When Ca2InPd4Sb3 (P-4m2, tetragonal) is calculated with r2SCAN meta-GGA, the elastic stiffness constant C11 is 110 GPa, the elastic stiffness constant C12 is 55.9 GPa, the elastic stiffness constant C13 is 80.6 GPa, the elastic stiffness constant C33 is 128 GPa, the elastic stiffness constant C44 is 15.3 GPa and the elastic stiffness constant C66 is 21.8 GPa. We ran r2SCAN meta-GGA on AuCoIr2La6 (R3, rhombohedral) and found that its elastic stiffness constant C15 is 4.6 GPa. When AlAuLa (Imm2, orthorhombic) is calculated with r2SCAN meta-GGA, the elastic stiffness constant C44 is 35.1 GPa, the elastic stiffness constant C55 is 46.0 GPa and the elastic stiffness constant C66 is 27.4 GPa. When AgIn4PdSr2 (Amm2, orthorhombic) is calculated with r2SCAN meta-GGA, the elastic stiffness constant C11 is 79.7 GPa, the elastic stiffness constant C12 is 47.8 GPa, the elastic stiffness constant C13 is 21.7 GPa, the elastic stiffness constant C22 is 94.3 GPa, the elastic stiffness constant C23 is 40.6 GPa and the elastic stiffness constant C33 is 59.9 GPa. We ran r2SCAN meta-GGA on Au4BaLa3 (Pm, monoclinic) and found that its elastic stiffness constant C44 is 19.0 GPa, its elastic stiffness constant C55 is 12.9 GPa, its elastic stiffness constant C66 is 21.8 GPa, its elastic stiffness constant C15 is -0.8 GPa, its elastic stiffness constant C25 is 0.2 GPa and its elastic stiffness constant C35 is 2.4 GPa. When COY2 (C2/c, monoclinic) is calculated with r2SCAN meta-GGA, the elastic stiffness constant C11 is 283 GPa, the elastic stiffness constant C12 is 69.6 GPa, the elastic stiffness constant C13 is 70.5 GPa, the elastic stiffness constant C22 is 288 GPa, the elastic stiffness constant C23 is 72.5 GPa and the elastic stiffness constant C33 is 257 GPa. When Ba2AgSn (Fm-3m) is calculated with r2SCAN meta-GGA, the elastic stiffness constant C11 is 32.8 GPa, the elastic stiffness constant C12 is 26.1 GPa and the elastic stiffness constant C44 is 19.0 GPa. We ran r2SCAN+U on BiNiO3 (P-1) and found that its elastic stiffness constant C24 is -10.7 GPa, its elastic stiffness constant C25 is 3.7 GPa, its elastic stiffness constant C26 is -9.3 GPa, its elastic stiffness constant C34 is -10.8 GPa, its elastic stiffness constant C35 is 9.8 GPa and its elastic stiffness constant C36 is -20.3 GPa. When OY3Zr (Pm-3m, cubic) is calculated with r2SCAN meta-GGA, the elastic stiffness constant C11 is 101 GPa, the elastic stiffness constant C12 is 56.5 GPa and the elastic stiffness constant C44 is 59.9 GPa. We ran r2SCAN+rVV10 on Cs2PuO2Cl4 (cesium plutonyl chloride) (C2/m, monoclinic) and found that its elastic stiffness constant C11 is 30.4 GPa, its elastic stiffness constant C12 is 12.3 GPa, its elastic stiffness constant C13 is 12.3 GPa, its elastic stiffness constant C22 is 29.0 GPa, its elastic stiffness constant C23 is 14.7 GPa and its elastic stiffness constant C33 is 28.4 GPa. We ran r2SCAN meta-GGA on MgPt9Al2 (P4/mmm) and found that its elastic stiffness constant C11 is 318 GPa, its elastic stiffness constant C12 is 191 GPa, its elastic stiffness constant C13 is 188 GPa, its elastic stiffness constant C33 is 322 GPa, its elastic stiffness constant C44 is 119 GPa and its elastic stiffness constant C66 is 118 GPa. We ran r2SCAN+U on Cr2FeO24P6Ti3 (P1, triclinic) and found that its elastic stiffness constant C45 is 3.5 GPa, its elastic stiffness constant C46 is 4.2 GPa and its elastic stiffness constant C56 is 1.5 GPa.